Relaxed structures from a DFT study of an O vacancy near the interface of amorphous La2O3 on amorphous HfO2

They can include metastable forms and reference structures, such as a clean host or a free molecule. Learned potentials proposed many of the starting structures, and made any amorphous part.

A reaction's end (HHf40La36O133, charge +1), relaxed in r2SCAN:
210
Lattice="11 0 0 0 11 0 0 0 24.8596" pbc="T T T"
La 1.987 9.167 0.09
La 1.228 4.693 0.308
O 4.433 6.16 0.29
Hf 9.681 7.116 0.344
O 8.283 2.165 0.367
O 0.603 7.351 0.853
La 7.617 10.55 0.915
O 0.72 10.819 0.885
La 4.37 1.947 1.098
O 0.315 3.026 1.503
La 7.596 4.361 1.455
O 8.893 8.524 1.456
O 5.92 8.57 1.582
O 9.508 5.644 1.737
O 2.902 8.546 2.066
O 6.012 0.603 2.265
O 3.693 3.811 2.355
La 4.036 6.014 2.825
La 0.751 0.806 2.97
O 6.379 5.716 3.048
O 3.244 0.831 3.15
La 4.567 9.791 3.224
La 0.772 7.981 3.3
O 9.486 0.145 3.409
La 7.709 7.709 3.41
O 8.165 3.48 3.537
La 10.6 4.29 3.684
O 1.577 5.903 3.795
La 7.577 1.244 4.001
O 0.967 2.594 4.55
La 3.455 2.783 4.529
O 9.736 7.849 4.483
O 6.611 9.411 4.526
O 1.084 10.024 4.485
O 4.278 4.956 5.029
O 3.876 8.227 5.011
O 5.774 2.271 5.264
La 6.603 4.524 5.267
La 9.874 10.076 5.698
O 7.321 6.669 5.825
O 10.005 4.383 5.876
O 8.508 0.943 6.202
La 2.645 10.482 6.204
La 2.591 6.4 6.279
O 0.68 7.679 6.543
La 5.689 8.245 6.527
La 9.607 6.574 6.637
O 2.817 1.943 6.739
La 0.473 2.643 6.911
O 5.074 10.494 7.12
O 0.584 10.882 7.214
La 6.589 1.264 7.399
O 1.651 4.581 7.651
O 9.094 8.843 7.675
O 6.446 3.556 7.944
O 4.324 5.867 7.877
O 3.065 8.743 7.858
La 3.894 3.511 8.25
La 0.68 8.861 8.552
O 9.598 6.019 8.961
O 5.876 8.158 9.165
La 4.388 10.049 9.315
O 0.475 2.417 9.355
O 7.372 0.238 9.537
O 4.447 1.421 9.55
La 7.668 4.838 9.552
La 8.047 8.932 9.707
La 0.579 4.984 9.912
La 3.96 6.659 9.919
O 1.712 7.165 10.079
O 2.148 10.29 10.114
La 9.675 1.008 10.167
O 2.9 4.159 10.342
O 10.239 9.629 10.431
O 8.962 3.299 10.538
La 2.112 1.446 10.721
O 5.838 4.122 11.147
La 6.15 1.809 11.297
O 7.834 5.956 11.737
H 3.955 8.647 11.717
La 1.162 8.905 11.824
O 8.356 1.156 12.152
O 0.079 1.335 12.201
O 4.436 6.004 12.302
O 10.758 7.054 12.344
O 7.613 9.53 12.336
O 3.845 1.681 12.366
O 0.924 4.623 12.401
La 3.176 3.973 12.722
Hf 6.366 5.166 12.825
La 9.595 3.229 12.866
La 8.657 7.665 13.106
O 2.037 10.726 13.227
O 7.185 3.315 13.343
O 2.214 7.467 13.532
Hf 4.224 7.627 13.524
O 6.017 0.774 13.604
Hf 8.027 10.954 13.639
O 6.237 7.192 13.729
Hf 0.721 6.136 13.803
Hf 3.861 0.405 13.999
Hf 0.407 0.588 14.132
O 9.893 9.871 14.085
O 4.388 9.454 14.402
O 5.205 4.408 14.465
O 9.587 1.524 14.558
O 1.358 2.269 14.615
O 10.588 4.544 14.71
O 7.917 5.815 14.816
O 2.397 5.025 14.87
Hf 6.29 2.462 14.958
O 10.322 7.238 15.019
O 4.2 2.014 15.082
O 7.669 8.983 15.425
O 4.439 7.077 15.51
O 7.491 0.788 15.671
Hf 6.623 7.112 15.796
O 2.728 10.888 15.913
Hf 1.132 3.7 15.952
Hf 9.736 8.929 16.044
O 8.069 3.341 16.072
Hf 4.131 4.847 16.141
Hf 9.387 5.4 16.154
O 10.99 10.991 16.18
Hf 3.968 9.138 16.434
O 5.134 0.028 16.487
Hf 9.288 1.444 16.685
O 5.446 3.048 16.871
O 2.897 3.414 16.884
O 0.394 5.661 16.878
O 8.635 7.166 17.016
O 10.686 2.911 17.148
Hf 6.848 10.269 17.051
Hf 3.768 1.52 17.185
O 5.938 5.579 17.197
O 2.254 8.38 17.185
O 5.777 8.461 17.221
O 8.845 10.429 17.422
O 3.341 6.021 17.623
Hf 1.446 10.335 17.552
O 10.856 8.901 17.725
Hf 7.108 3.665 17.882
O 1.849 1.361 18.044
O 8.768 4.87 18.065
O 7.878 1.806 18.198
Hf 1.424 6.598 18.29
O 3.499 10.318 18.27
O 1.422 4.509 18.998
Hf 4.825 6.256 18.967
O 6.264 10.321 18.993
O 10.115 1.04 19.072
O 4.63 1.686 19.139
Hf 0.583 2.628 19.158
Hf 8.886 6.504 19.208
O 8.478 8.491 19.208
Hf 9.856 9.995 19.321
O 6.842 6.503 19.63
O 10.859 6.94 19.647
O 0.931 10.286 19.562
O 4.468 4.549 19.822
O 7.053 3.422 19.88
Hf 4.484 10.786 19.954
O 2.731 6.634 20.075
O 4.784 7.951 20.077
Hf 6.692 8.616 20.15
O 9.953 3.277 20.309
Hf 8.447 1.844 20.35
O 1.732 2.598 20.826
Hf 5.271 2.836 20.792
Hf 2.438 4.672 20.817
O 8.501 10.744 20.779
O 10.346 9.094 21.241
O 3.165 9.648 21.163
O 9.067 5.843 21.282
O 5.758 9.948 21.412
O 0.652 5.198 21.5
Hf 1.231 9.93 21.475
O 6.718 1.664 21.635
O 4.137 1.053 21.656
Hf 3.624 7.639 21.848
O 7.58 7.931 21.797
Hf 10.828 7.012 21.939
O 3.737 3.499 22.015
Hf 10.117 4.026 22.272
O 6.128 4.227 22.306
O 9.097 2.181 22.41
O 1.548 8.106 22.428
Hf 7.365 5.932 22.505
Hf 8.579 9.557 22.536
O 2.997 5.837 22.585
O 1.092 0.43 22.681
O 5.392 6.678 22.683
Hf 2.49 2.004 22.806
Hf 5.009 10.703 23.128
O 0.658 3.119 23.354
O 8.404 4.381 23.429
O 9.718 8.079 23.375
Hf 7.266 2.553 23.491
Hf 4.518 4.763 23.611
O 4.125 8.81 23.649
O 10.614 5.734 23.658
O 6.713 9.426 23.836
O 9.086 10.732 23.966
O 3.369 0.568 24.124
O 6.064 0.977 24.205
O 3.085 3.378 24.361
O 7.436 6.619 24.453
La 10.489 1.429 24.569
Hf 5.702 7.741 24.653
O 5.86 3.623 24.771

A reaction's end (HHf40La36O133, charge +1), relaxed in r2SCAN:
210
Lattice="11 0 0 0 11 0 0 0 24.8596" pbc="T T T"
La 1.94 9.262 0.032
O 4.429 6.207 0.293
Hf 9.589 7.161 0.282
O 8.236 2.234 0.351
La 1.134 4.827 0.409
O 0.508 7.489 0.774
La 7.612 10.627 0.922
O 0.669 10.877 0.876
La 4.44 1.974 1.109
La 7.45 4.401 1.433
O 8.849 8.583 1.421
O 0.237 3.015 1.522
O 5.895 8.639 1.556
O 9.426 5.664 1.659
O 2.866 8.605 2.018
O 6.043 0.625 2.356
O 4.409 3.717 2.568
La 3.999 6.055 2.754
O 1.519 5.609 2.851
La 0.736 0.765 2.972
O 6.366 5.879 3.007
O 3.236 0.867 3.162
La 0.794 7.87 3.174
La 4.559 9.8 3.185
O 9.396 0.248 3.416
La 7.755 7.755 3.358
O 8.003 3.488 3.521
La 10.495 4.213 3.556
La 7.525 1.244 4.155
O 9.816 7.71 4.408
O 1.034 9.917 4.4
O 0.963 2.616 4.471
La 3.407 2.804 4.543
O 6.738 9.498 4.545
O 3.962 8.219 4.933
O 4.039 5.118 4.969
La 6.427 4.635 5.058
O 7.362 6.613 5.737
La 9.864 9.958 5.663
O 5.723 2.474 5.763
O 10.007 4.269 5.828
La 2.661 10.32 6.153
O 8.605 0.876 6.298
La 5.837 8.299 6.447
O 0.758 7.461 6.535
O 2.674 1.72 6.598
La 2.786 6.396 6.602
La 9.649 6.455 6.607
La 0.351 2.511 6.803
O 5.101 10.395 7.108
O 0.578 10.633 7.149
La 6.676 1.061 7.568
O 1.725 4.384 7.606
O 9.091 8.716 7.61
O 3.094 8.586 7.756
O 4.598 5.284 7.917
La 3.664 3.141 8.19
La 0.647 8.778 8.561
O 9.776 5.954 8.931
O 5.947 7.839 9.032
O 0.513 2.199 9.23
O 7.541 2.483 9.26
La 4.402 9.768 9.376
O 4.399 1.213 9.496
O 7.028 10.738 9.586
La 7.991 4.713 9.745
La 8.06 8.762 9.746
O 2.045 6.876 9.926
La 0.676 4.751 9.954
La 4.531 6.144 10.001
La 9.572 1.129 10.12
O 2.122 10.067 10.105
O 10.217 9.728 10.315
O 2.869 3.742 10.418
H 2.504 7.465 10.587
La 2.12 1.277 10.744
O 9.662 3.631 10.767
O 5.878 4.21 11.112
La 6.098 1.751 11.179
O 7.769 6.059 11.705
La 0.952 9.15 11.979
O 8.354 1.262 12.092
O 0.121 1.216 12.256
O 3.881 1.595 12.337
O 10.779 7.143 12.326
O 4.36 5.862 12.447
O 7.778 9.579 12.361
O 1.008 4.699 12.458
La 3.129 3.809 12.892
Hf 6.369 5.174 12.881
La 9.765 3.221 13.009
La 8.644 7.683 13.155
O 2.093 10.782 13.271
O 7.245 3.369 13.354
Hf 4.166 7.665 13.371
Hf 8.105 0.047 13.617
O 6.094 0.788 13.601
O 2.179 7.62 13.59
O 6.195 7.212 13.703
Hf 0.758 6.218 13.799
Hf 3.976 0.352 13.98
O 10.011 9.871 14.119
Hf 0.513 0.626 14.271
O 4.415 9.404 14.425
O 5.233 4.393 14.507
O 9.602 1.46 14.581
O 1.273 2.433 14.613
O 10.609 4.647 14.749
O 7.877 5.851 14.825
Hf 6.31 2.496 14.939
O 2.39 5.114 14.914
O 4.184 2.031 15.01
O 10.308 7.261 15.033
O 7.667 9.007 15.418
O 4.439 7.068 15.511
O 7.496 0.826 15.687
Hf 6.558 7.16 15.766
O 2.668 10.91 15.88
O 8.082 3.368 16.072
Hf 1.121 3.828 16.051
Hf 4.132 4.932 16.139
Hf 9.729 8.953 16.063
Hf 9.36 5.465 16.161
O 10.98 0.069 16.261
O 5.095 0.039 16.405
Hf 3.941 9.12 16.411
Hf 9.277 1.471 16.728
O 5.455 3.031 16.855
O 2.924 3.455 16.86
O 0.366 5.715 16.926
O 8.644 7.218 17.033
Hf 6.82 10.306 17.017
Hf 3.765 1.558 17.147
O 10.672 2.953 17.166
O 5.926 5.603 17.219
O 2.228 8.399 17.205
O 5.755 8.493 17.211
O 8.815 10.446 17.426
Hf 1.45 10.377 17.574
O 3.321 6.06 17.651
O 10.852 8.938 17.744
Hf 7.089 3.692 17.87
O 1.856 1.414 18.041
O 8.74 4.912 18.065
O 7.851 1.836 18.21
O 3.497 10.354 18.238
Hf 1.411 6.676 18.313
O 10.081 1.087 19.048
O 1.411 4.523 18.991
Hf 4.811 6.276 18.981
O 6.23 10.366 18.961
O 4.602 1.73 19.123
Hf 0.57 2.652 19.172
Hf 8.865 6.55 19.201
O 8.454 8.534 19.217
Hf 9.831 10.042 19.316
O 0.907 10.373 19.568
O 6.822 6.537 19.654
O 10.835 6.994 19.658
O 4.413 4.583 19.847
O 7.006 3.458 19.871
Hf 4.455 10.838 19.936
O 2.684 6.679 20.087
O 4.753 7.986 20.061
Hf 6.658 8.665 20.131
Hf 8.414 1.894 20.342
O 9.928 3.316 20.306
Hf 5.223 2.875 20.796
Hf 2.398 4.705 20.826
O 8.469 10.801 20.763
O 1.699 2.635 20.851
O 3.13 9.692 21.135
O 10.323 9.16 21.23
O 9.04 5.899 21.268
O 5.726 10.002 21.39
O 0.614 5.247 21.489
Hf 1.203 9.993 21.475
O 4.103 1.101 21.648
O 6.681 1.704 21.636
Hf 3.586 7.691 21.83
O 7.533 7.993 21.785
Hf 10.796 7.068 21.923
O 3.688 3.533 22.055
Hf 10.093 4.076 22.269
O 6.072 4.291 22.264
O 9.071 2.228 22.404
O 1.514 8.168 22.426
Hf 7.315 5.98 22.452
Hf 8.534 9.622 22.522
O 2.959 5.891 22.577
O 1.074 0.468 22.713
O 5.346 6.742 22.671
Hf 2.44 2.073 22.859
Hf 4.984 10.768 23.11
O 9.662 8.131 23.334
O 0.63 3.169 23.357
O 8.355 4.436 23.387
Hf 7.241 2.607 23.464
Hf 4.464 4.816 23.605
O 10.569 5.794 23.645
O 4.097 8.878 23.63
O 6.691 9.489 23.82
O 9.061 10.784 23.956
O 3.349 0.625 24.122
O 6.045 1.017 24.221
O 7.397 6.675 24.413
O 3.046 3.476 24.459
La 10.446 1.504 24.573
Hf 5.679 7.812 24.618
O 5.83 3.659 24.701

A reaction's end (HHf40La36O133, charge +1), relaxed in HSE06:
210
Lattice="11 0 0 0 11 0 0 0 24.8596" pbc="T T T"
La 1.984 9.181 0.106
La 1.194 4.676 0.29
O 4.436 6.161 0.298
Hf 9.68 7.13 0.347
O 8.289 2.179 0.366
O 0.593 7.392 0.861
La 7.591 10.542 0.897
O 0.739 10.85 0.886
La 4.398 1.945 1.098
La 7.622 4.366 1.446
O 0.317 3.022 1.498
O 8.866 8.527 1.453
O 5.92 8.594 1.566
O 9.527 5.64 1.719
O 2.898 8.564 2.061
O 6.036 0.605 2.275
O 3.768 3.774 2.379
La 4.035 5.972 2.817
La 0.787 0.8 2.977
O 6.393 5.724 3.035
O 3.276 0.816 3.171
La 4.579 9.777 3.211
La 0.793 7.968 3.303
O 9.531 0.193 3.449
La 7.723 7.711 3.407
O 8.175 3.501 3.526
La 10.644 4.276 3.681
O 1.598 5.894 3.758
La 7.61 1.274 3.99
O 1.022 2.596 4.534
La 3.506 2.757 4.539
O 9.748 7.866 4.476
O 6.591 9.364 4.511
O 1.094 10.004 4.466
O 4.289 4.965 5.004
O 3.872 8.251 5.025
La 6.604 4.559 5.193
O 5.826 2.309 5.271
La 9.893 10.078 5.679
O 7.326 6.668 5.812
O 10.078 4.385 5.854
O 8.471 0.893 6.173
La 2.659 10.458 6.179
La 2.604 6.38 6.291
La 5.695 8.259 6.497
La 9.612 6.562 6.628
O 0.691 7.611 6.564
O 2.861 1.942 6.73
La 0.545 2.644 6.898
O 5.087 10.495 7.111
O 0.611 10.856 7.169
La 6.599 1.269 7.384
O 1.688 4.547 7.651
O 9.134 8.826 7.672
O 3.047 8.759 7.833
O 4.3 5.848 7.896
O 6.442 3.499 8.078
La 3.908 3.499 8.286
La 0.676 8.866 8.53
O 9.613 5.939 8.914
O 5.875 8.188 9.156
O 0.521 2.376 9.336
La 4.371 10.036 9.28
O 7.409 0.275 9.511
O 4.405 1.389 9.599
La 7.712 4.814 9.597
La 8.045 9.005 9.671
La 0.572 4.936 9.893
La 3.937 6.662 9.917
O 1.701 7.162 10.068
O 2.156 10.267 10.115
La 9.689 1.042 10.191
O 2.911 4.18 10.346
O 10.25 9.661 10.393
O 9.12 3.371 10.569
La 2.116 1.403 10.74
O 5.86 4.093 11.18
La 6.102 1.802 11.303
H 3.95 8.643 11.7
O 7.836 5.949 11.76
La 1.163 8.886 11.796
O 8.325 1.191 12.132
O 0.061 1.335 12.204
O 4.448 6.007 12.287
O 7.637 9.54 12.32
O 3.818 1.711 12.39
O 0.915 4.65 12.392
O 10.738 7.095 12.368
La 3.166 4.002 12.699
Hf 6.369 5.158 12.841
La 9.596 3.234 12.885
La 8.637 7.674 13.119
O 2.02 10.726 13.213
O 7.195 3.321 13.373
O 2.214 7.457 13.502
Hf 4.222 7.626 13.515
O 6 0.776 13.59
Hf 8.02 10.977 13.618
O 6.23 7.192 13.737
Hf 0.711 6.146 13.792
Hf 3.84 0.406 14.003
Hf 0.387 0.577 14.126
O 9.868 9.874 14.09
O 4.36 9.451 14.4
O 9.563 1.505 14.545
O 5.182 4.395 14.46
O 1.322 2.261 14.615
O 10.579 4.561 14.711
O 7.905 5.826 14.839
O 2.384 5.019 14.862
Hf 6.279 2.461 14.963
O 10.308 7.243 15.034
O 4.197 1.994 15.102
O 7.659 8.976 15.438
O 4.428 7.072 15.502
O 7.471 0.772 15.662
Hf 6.603 7.114 15.803
Hf 1.118 3.697 15.943
O 2.712 10.884 15.915
O 8.052 3.304 16.076
Hf 4.115 4.847 16.137
Hf 9.723 8.951 16.052
Hf 9.402 5.455 16.155
O 10.973 10.984 16.174
Hf 3.945 9.141 16.436
O 5.115 0.014 16.494
Hf 9.265 1.45 16.674
O 5.437 3.053 16.873
O 2.884 3.412 16.872
O 0.398 5.653 16.884
O 8.639 7.191 17.035
Hf 6.833 10.261 17.044
Hf 3.759 1.518 17.188
O 10.686 2.893 17.151
O 5.922 5.579 17.2
O 2.237 8.384 17.198
O 5.755 8.461 17.211
O 8.827 10.44 17.426
O 3.339 6.02 17.629
Hf 1.433 10.341 17.561
O 10.838 8.931 17.735
Hf 7.108 3.663 17.873
O 8.753 4.889 18.044
O 1.841 1.363 18.052
O 7.884 1.811 18.205
Hf 1.428 6.58 18.306
O 3.482 10.325 18.268
O 1.419 4.508 19.011
Hf 4.818 6.248 18.975
O 6.246 10.304 18.99
O 10.108 1.042 19.107
O 4.623 1.682 19.144
Hf 0.571 2.627 19.163
Hf 8.877 6.512 19.208
O 8.471 8.494 19.229
Hf 9.847 9.999 19.33
O 6.836 6.512 19.628
O 10.851 6.94 19.646
O 0.919 10.292 19.572
O 4.454 4.548 19.836
O 7.037 3.418 19.872
Hf 4.473 10.787 19.953
O 2.726 6.629 20.079
O 4.781 7.934 20.094
Hf 6.681 8.617 20.159
O 9.942 3.284 20.312
Hf 8.44 1.846 20.356
O 1.72 2.609 20.838
Hf 5.266 2.84 20.795
Hf 2.434 4.668 20.827
O 8.488 10.744 20.791
O 10.344 9.103 21.25
O 3.155 9.643 21.155
O 9.064 5.852 21.288
O 5.739 9.951 21.409
O 0.647 5.201 21.512
Hf 1.228 9.934 21.48
O 6.712 1.676 21.642
O 4.128 1.051 21.657
O 7.572 7.937 21.805
Hf 10.823 7.013 21.94
Hf 3.615 7.643 21.854
O 3.733 3.495 22.027
Hf 10.111 4.028 22.27
O 6.12 4.232 22.314
O 9.09 2.188 22.411
O 1.543 8.113 22.429
Hf 7.359 5.938 22.511
Hf 8.58 9.558 22.542
O 3.002 5.836 22.582
O 1.101 0.43 22.693
O 5.388 6.681 22.698
Hf 2.488 2.006 22.817
Hf 5.007 10.711 23.128
O 0.643 3.115 23.368
O 8.399 4.386 23.422
O 9.715 8.075 23.373
Hf 7.265 2.562 23.495
Hf 4.512 4.763 23.621
O 10.611 5.738 23.664
O 4.116 8.819 23.651
O 6.703 9.435 23.832
O 9.082 10.73 23.975
O 3.383 0.584 24.131
O 6.068 0.98 24.209
O 3.077 3.387 24.375
O 7.429 6.62 24.455
La 10.483 1.423 24.577
Hf 5.694 7.743 24.649
O 5.865 3.625 24.779

A reaction's end (HHf40La36O133, charge +1), relaxed in HSE06:
210
Lattice="11 0 0 0 11 0 0 0 24.8596" pbc="T T T"
La 1.946 9.274 0.054
O 4.427 6.216 0.296
Hf 9.597 7.181 0.288
O 8.244 2.24 0.35
La 1.119 4.81 0.414
O 0.501 7.536 0.79
La 7.577 10.617 0.891
O 0.701 10.912 0.879
La 4.458 1.979 1.112
La 7.504 4.399 1.426
O 8.829 8.597 1.419
O 0.229 3.015 1.518
O 5.902 8.667 1.531
O 9.437 5.687 1.665
O 2.866 8.619 2.021
O 6.061 0.639 2.346
O 4.357 3.709 2.573
La 3.993 5.997 2.748
O 1.517 5.604 2.814
La 0.789 0.761 2.984
O 6.369 5.865 2.983
O 3.278 0.852 3.202
La 0.815 7.86 3.179
La 4.585 9.793 3.168
La 7.778 7.731 3.342
O 9.489 0.312 3.514
O 8.028 3.505 3.515
La 10.544 4.188 3.559
La 7.554 1.267 4.141
O 9.831 7.738 4.405
O 1.056 9.899 4.383
O 1.035 2.616 4.467
O 6.751 9.461 4.493
La 3.462 2.785 4.572
La 6.444 4.654 5.027
O 4.053 5.136 4.985
O 3.992 8.299 4.964
La 9.88 9.969 5.629
O 5.8 2.472 5.69
O 7.377 6.609 5.728
O 10.085 4.259 5.807
La 2.689 10.328 6.12
O 8.511 0.796 6.284
La 5.863 8.342 6.398
O 2.732 1.734 6.626
La 9.67 6.436 6.598
O 0.789 7.375 6.562
La 2.807 6.382 6.688
La 0.424 2.526 6.801
O 5.128 10.401 7.119
O 0.599 10.637 7.099
La 6.66 1.09 7.566
O 1.75 4.348 7.637
O 9.195 8.679 7.624
O 3.053 8.655 7.738
O 4.589 5.242 7.992
La 3.66 3.13 8.276
La 0.649 8.82 8.515
O 9.765 5.823 8.88
O 5.947 7.875 9.002
O 0.487 2.166 9.227
O 7.51 2.507 9.269
La 4.366 9.771 9.354
O 4.422 1.177 9.529
O 7.17 10.782 9.553
La 8.083 8.794 9.71
La 8.003 4.691 9.776
O 2.133 6.744 9.752
La 0.664 4.688 9.932
La 4.625 6.191 10.017
La 9.527 1.13 10.124
O 2.109 10.037 10.125
O 10.227 9.732 10.298
O 2.804 3.622 10.456
H 2.416 7.365 10.454
La 2.084 1.247 10.779
O 9.658 3.605 10.794
O 5.849 4.193 11.14
La 6.084 1.76 11.194
O 7.722 6.077 11.699
La 0.894 9.189 11.987
O 8.333 1.274 12.102
O 0.099 1.177 12.262
O 3.859 1.601 12.349
O 10.749 7.175 12.318
O 0.999 4.721 12.437
O 4.348 5.867 12.441
O 7.803 9.579 12.361
La 3.116 3.82 12.871
Hf 6.352 5.171 12.895
La 9.77 3.194 13.021
La 8.614 7.679 13.163
O 2.077 10.783 13.281
O 7.251 3.384 13.374
Hf 4.148 7.677 13.356
O 2.16 7.625 13.542
Hf 8.098 0.051 13.618
O 6.085 0.796 13.598
O 6.176 7.211 13.71
Hf 0.742 6.229 13.769
Hf 3.966 0.356 13.978
O 10.009 9.871 14.131
Hf 0.5 0.617 14.291
O 4.384 9.402 14.43
O 5.21 4.382 14.502
O 9.588 1.448 14.587
O 1.239 2.442 14.582
O 10.589 4.663 14.733
O 7.86 5.87 14.844
Hf 6.302 2.5 14.946
O 2.372 5.119 14.898
O 4.18 2.019 15.022
O 10.291 7.265 15.03
O 7.658 9.004 15.425
O 4.42 7.065 15.507
O 7.48 0.819 15.689
Hf 6.526 7.165 15.766
O 2.647 10.915 15.889
Hf 1.102 3.833 16.022
O 8.065 3.348 16.079
Hf 4.109 4.94 16.129
Hf 9.717 8.959 16.076
Hf 9.366 5.506 16.157
O 10.969 0.079 16.273
O 5.076 0.032 16.411
Hf 3.916 9.131 16.416
Hf 9.261 1.478 16.737
O 2.901 3.456 16.837
O 5.443 3.038 16.857
O 0.366 5.708 16.924
Hf 6.805 10.303 17.011
Hf 3.757 1.563 17.147
O 8.664 7.242 17.05
O 10.677 2.95 17.164
O 5.905 5.606 17.216
O 2.212 8.406 17.224
O 5.734 8.499 17.197
O 8.797 10.45 17.43
Hf 1.439 10.389 17.592
O 3.316 6.057 17.656
O 10.838 8.969 17.755
Hf 7.083 3.697 17.865
O 8.722 4.933 18.048
O 1.856 1.422 18.055
O 7.846 1.847 18.221
O 3.483 10.364 18.239
Hf 1.411 6.656 18.325
O 10.07 1.099 19.046
O 1.407 4.532 19.006
Hf 4.802 6.273 18.987
O 6.215 10.35 18.958
O 4.6 1.731 19.129
Hf 0.564 2.661 19.174
Hf 8.86 6.559 19.204
O 8.451 8.54 19.24
Hf 9.82 10.053 19.322
O 6.815 6.551 19.641
O 0.889 10.393 19.583
O 10.831 6.993 19.659
O 6.995 3.465 19.868
O 4.405 4.586 19.86
Hf 4.447 10.843 19.935
O 2.682 6.678 20.09
O 4.749 7.973 20.076
Hf 6.648 8.665 20.138
Hf 8.409 1.906 20.348
O 9.927 3.319 20.317
Hf 5.221 2.881 20.8
Hf 2.397 4.708 20.839
O 8.471 10.815 20.775
O 1.692 2.651 20.861
O 3.12 9.691 21.124
O 10.323 9.168 21.237
O 9.038 5.907 21.277
O 5.712 10.007 21.385
O 0.612 5.251 21.505
Hf 1.201 9.999 21.483
O 4.098 1.103 21.648
O 6.679 1.719 21.641
Hf 3.58 7.697 21.836
O 7.527 8 21.791
Hf 10.794 7.07 21.928
O 3.69 3.533 22.066
Hf 10.094 4.079 22.279
O 6.073 4.292 22.284
O 9.062 2.241 22.409
O 1.512 8.177 22.43
Hf 7.316 5.989 22.467
Hf 8.539 9.625 22.523
O 2.968 5.892 22.575
O 1.085 0.47 22.724
O 5.347 6.744 22.683
Hf 2.438 2.078 22.868
Hf 4.982 10.779 23.108
O 9.658 8.128 23.332
O 0.62 3.163 23.376
O 8.357 4.446 23.395
Hf 7.241 2.621 23.47
Hf 4.463 4.818 23.618
O 4.09 8.889 23.628
O 10.574 5.802 23.659
O 6.68 9.503 23.811
O 9.062 10.78 23.963
O 3.365 0.646 24.132
O 6.046 1.027 24.221
O 7.395 6.684 24.417
O 3.043 3.486 24.468
La 10.444 1.496 24.584
Hf 5.671 7.813 24.612
O 5.836 3.67 24.728
